DFT results

Crystal; Space group; Functional; Result
SrPdWO6; P312; r²SCAN; "root-mean-square displacement of Sr along one axis at 0 K 0.042 Å; root-mean-square displacement of Pd along one axis at 0 K 0.032 Å; root-mean-square displacement of W along one axis at 0 K 0.030 Å; root-mean-square displacement of O along one axis at 0 K 0.057 Å"
V4Rh3Ir2; C2/m; r²SCAN; "principal component of the electric field gradient at the iridium site 8.13 ×10²¹ V/m²; electric field gradient asymmetry η at the iridium nucleus 0.76; Ir quadrupolar coupling constant CQ (absolute value) 160 MHz; highest ν_NQR(Ir) 87.6 MHz"
CrFeIr2; Pmmm; r²SCAN; electric field gradient asymmetry η at the iron nucleus 0.08
FeCo7; R-3m; r2SCAN with spin–orbit coupling; "anisotropy constant K -0.036 MJ/m³; MCA energy -0.0025 meV per magnetic atom"